First-principles data

Crystal, Space group, System, Functional, Result
w-Al₀.₆₇Sc₀.₃₃N:B with B at 2.08% of cation sites, -, "0 GPa, one Al₃₁Sc₁₆BN₄₈ quasirandom supercell, spatially uniform +P to −P switching through P6_3/mmc", LDA, "spontaneous polarisation along c, taken as half the switched charge 107.6 μC/cm2"
tungstenite (WS₂), P6₃/mmc, chromium incorporated on the tungsten sublattice (Cr_W), DD-RSH-CAM, "shortest Cr–S separation, defect charge 0 2.35 angstrom; off-center displacement of Cr (charge state 0) 0.01 angstrom; shortest Cr–S separation, defect charge -1 2.35 angstrom; off-center displacement of Cr (charge state -1) 0.10 angstrom; shortest Cr–S separation, defect charge -2 2.35 angstrom; off-center displacement of Cr (charge state -2) 0.10 angstrom"